Computed values

Q: What does r2SCAN meta-GGA give for interstitial H at the (101) twin boundary in NiSi with the MnP structure (lowest-energy interstitial site, one solute atom per 1.01 nm²) (remark: not checked against measurements)?
A: The segregation energy relative to an interstitial site in bulk NiSi (negative = favourable) is -0.79 eV.